When an O atom (bonded to 2 In and 1 Zn; 2.73 Å from the defect) at an O vacancy holding one H (charge +1; as H on metal; the missing O was bonded to 1 In and 2 Zn; nearest metals In at 1.9 Å, Zn at 2.2 Å, Zn at 2.3 Å, Zn at 3.3 Å and In at 4.1 Å) in amorphous InGaZnO4 of low density (5.24 g/cm³) is calculated with r2SCAN meta-GGA (remark: not checked against measurements; a learned potential made the glass; includes a lasting rearrangement of the glass; without the cell's charged background, about 0.2 eV higher per unit of positive charge; with the core hole its sign may differ), the O 1s binding energy shift in the initial-state approximation, relative to the O mean in the pristine film is -0.41 eV and the initial-state contribution to the O 1s binding energy shift, referenced to the same atom with no defect present is 0.00 eV.